{"compound": "slab model of the tetragonal HfO2 (112) surface (P42/nmc, free-standing, 8 cation layers)", "system": "indexed on a 3.6 × 3.6 × 5.2 Å cell, at -1.5% biaxial strain, bare", "method": "PBEsol on r2SCAN+rVV10 geometries", "remark": "not checked against measurements", "total energy of the uncleaved crystal at matching strain relative to that of undeformed monoclinic bulk (space group P21/c) [meV per cation]": 149.5}
{"compound": "a free-standing (010) film of 6 cation layers cut from polar orthorhombic (Pca21) ZrO2", "system": "polar axis c, at +3% biaxial strain, bare", "method": "one-shot HSE06 on r2SCAN+rVV10 orbitals and geometries", "remark": "not checked against measurements", "total energy of the uncleaved crystal at matching strain relative to that of undeformed monoclinic bulk (space group P21/c) [meV per cation]": 130.9}
{"compound": "unsupported (011) nanosheet comprising 8 cationic layers of orthorhombic Pca21-Hf0.5Zr0.5O2", "system": "polar axis c, Hf and Zr in alternate planes, at -1.5% biaxial strain, bare, faces named by its polarization as cut", "method": "r2SCAN+rVV10", "remark": "not checked against measurements", "total energy of the uncleaved crystal at matching strain relative to that of undeformed monoclinic bulk (space group P21/c) [meV per cation]": 57.4}